Crystal	Space group	Method	Result
tetragonal ZnCuAgGeTe4	No. 82	r2SCAN+rVV10	mean phonon frequency (Ag) 89 cm-1; mean phonon frequency (Cu) 133 cm-1; mean phonon frequency (Zn) 128 cm-1; mean phonon frequency (Ge) 171 cm-1; mean phonon frequency (Te) 114 cm-1
MgP2	Pna21	r2SCAN meta-GGA	mean phonon frequency (Mg) 241 cm-1; mean phonon frequency (P) 288 cm-1
rhombohedral Cr3Cu2GeS8	No. 166	r2SCAN meta-GGA	mean phonon frequency (Cu) 142 cm-1; mean phonon frequency (Cr) 229 cm-1; mean phonon frequency (Ge) 158 cm-1; mean phonon frequency (S) 274 cm-1
10H-SiC	No. 156	r2SCAN meta-GGA	mean phonon frequency (Si) 469 cm-1; mean phonon frequency (C) 736 cm-1
trigonal TiSr3Ge2O9	No. 164	r2SCAN meta-GGA	mean phonon frequency (Sr) 145 cm-1; mean phonon frequency (Ti) 325 cm-1; mean phonon frequency (Ge) 276 cm-1; mean phonon frequency (O) 417 cm-1
NbCoSn	F-43m	r2SCAN meta-GGA	mean phonon frequency (Nb) 189 cm-1; mean phonon frequency (Co) 235 cm-1; mean phonon frequency (Sn) 162 cm-1
hexagonal GaPtTi	No. 194	r2SCAN meta-GGA	mean phonon frequency (Ti) 192 cm-1; mean phonon frequency (Pt) 105 cm-1; mean phonon frequency (Ga) 177 cm-1
triclinic ZnCu3F8	No. 1	r2SCAN meta-GGA	mean phonon frequency (Cu) 206 cm-1; mean phonon frequency (Zn) 184 cm-1; mean phonon frequency (F) 288 cm-1
rhombohedral CrSiSe3	No. 148	r2SCAN+rVV10	mean phonon frequency (Cr) 213 cm-1; mean phonon frequency (Si) 377 cm-1; mean phonon frequency (Se) 156 cm-1
TlCoF3	Pm-3m	r2SCAN+U	mean phonon frequency 193 cm-1; Debye temperature of the mean phonon frequency 371 K; widest phonon gap 0 cm-1; zero point energy 36.0 meV/atom; isochoric specific heat at 298 K 0.356 J/(g K)
trigonal Ir2NiF9	No. 150	r2SCAN+U	mean phonon frequency (Ni) 186 cm-1; mean phonon frequency (Ir) 191 cm-1; mean phonon frequency (F) 327 cm-1
tetragonal In3Ru	No. 136	r2SCAN meta-GGA	mean phonon frequency (Ru) 183 cm-1; mean phonon frequency (In) 115 cm-1
BaP	Pbca	r2SCAN+rVV10	mean phonon frequency (Ba) 84 cm-1; mean phonon frequency (P) 215 cm-1
Cu3POSe3	Cm	r2SCAN meta-GGA	mean phonon frequency (Cu) 112 cm-1; mean phonon frequency (P) 407 cm-1; mean phonon frequency (O) 414 cm-1; mean phonon frequency (Se) 161 cm-1
Ca3RuO6	R-3	r2SCAN meta-GGA	mean phonon frequency (Ca) 225 cm-1; mean phonon frequency (Ru) 263 cm-1; mean phonon frequency (O) 395 cm-1